{"formula": "rhombohedral AlAg2AuSc4", "sg": "R-3m, No. 166", "xc": "DFT (PBEsol)", "bulk modulus [GPa]": 95}
{"formula": "monoclinic Ni2PdHfSi4", "sg": "Pm, No. 6", "xc": "PET-OMat-S (machine-learned potential)", "bulk modulus [GPa]": 141}
{"formula": "Cu2ZnSnS2Se2", "sg": "Fmm2", "xc": "DFT (PBEsol)", "bulk modulus [GPa]": 73}
{"formula": "ScZrBi", "sg": "P4/nmm", "xc": "DFT (PBEsol)", "bulk modulus [GPa]": 84}
{"formula": "rhombohedral Zn3HgS2Se2", "sg": "R3m, No. 160", "xc": "MACE-MPA-0 (machine-learned potential)", "bulk modulus [GPa]": 54}
{"formula": "orthorhombic Al2Ga3Hf3", "sg": "Pmmm, No. 47", "case": "on the lattice of Ti3Ga3Al2", "xc": "HSE06 hybrid DFT", "bulk modulus [GPa]": 186}
{"formula": "tetragonal SnNiIr2", "sg": "P4/mmm, No. 123", "xc": "SevenNet-0 (machine-learned potential)", "bulk modulus [GPa]": 208}
{"formula": "CdAl2B6", "sg": "P6/mmm", "xc": "HSE06 hybrid DFT", "bulk modulus [GPa]": 185}
{"formula": "trigonal Zn2TlRbP2", "sg": "P-3m1, No. 164", "xc": "PET-OMat-S (machine-learned potential)", "bulk modulus [GPa]": 36}
{"formula": "CaCd2S3", "sg": "C2/m", "xc": "DFT (PBEsol)", "bulk modulus [GPa]": 75}
{"formula": "orthorhombic SnPb3S4", "sg": "Cmmm, No. 65", "case": "on the lattice of Pb3SnSe4", "xc": "r2SCAN meta-GGA", "bulk modulus [GPa]": 37}
{"formula": "trigonal Sn3Ni2Co", "sg": "P-3m1, No. 164", "case": "on the lattice of CoNi2Al3", "xc": "DFT (PBEsol)", "bulk modulus [GPa]": 448}
{"formula": "trigonal CuCo", "sg": "P-3m1, No. 164", "xc": "PET-OMat-S (machine-learned potential)", "bulk modulus [GPa]": 165}
{"formula": "rhombohedral Cd3Be2Se2Te3", "sg": "R3m, No. 160", "xc": "PET-OMat-S (machine-learned potential)", "bulk modulus [GPa]": 44}
{"formula": "orthorhombic Pd2Ta2GeSi", "sg": "Pmc21, No. 26", "xc": "MACE-MPA-0 (machine-learned potential)", "bulk modulus [GPa]": 206}
{"formula": "orthorhombic Zn3PbS2Se2", "sg": "Cmm2, No. 35", "xc": "PBEsol+D3(BJ)", "remark": "doubtful: it relaxed to a cell whose proportions differ from the given one's by over 8%", "bulk modulus [GPa]": 56}
{"formula": "orthorhombic Al2In3As3Sb2", "sg": "Imm2, No. 44", "xc": "PET-OMat-S (machine-learned potential)", "bulk modulus [GPa]": 49}
{"formula": "Rb2MnFeC6N6", "sg": "Fm-3m", "case": "on the lattice of Cs2MnFeC6N6", "xc": "SevenNet-0 (machine-learned potential)", "bulk modulus [GPa]": 72}
{"formula": "Ge9Si", "sg": "I-4", "xc": "GFN1-xTB (tight binding)", "bulk modulus [GPa]": 68}
{"formula": "ZrFePd2", "sg": "I4/mmm", "xc": "SevenNet-l3i5 (machine-learned potential)", "bulk modulus [GPa]": 177}
{"formula": "monoclinic NiCs2IClBr2", "sg": "Pm, No. 6", "case": "on the lattice of Cs2PtIClBr2", "xc": "PET-OMat-S (machine-learned potential)", "bulk modulus [GPa]": 7}
{"formula": "A15 V3Sn", "sg": "Pm-3n", "xc": "DFT (PBEsol)", "bulk modulus [GPa]": 179}
{"formula": "tetragonal MoZr4N4", "sg": "I4/m, No. 87", "xc": "PET-OMAD-S (machine-learned potential)", "bulk modulus [GPa]": 217}
{"formula": "RhPdIn2", "sg": "P4/mmm", "case": "started as P4/mmm (form 1)", "xc": "PET-OMat-S (machine-learned potential)", "bulk modulus [GPa]": 125}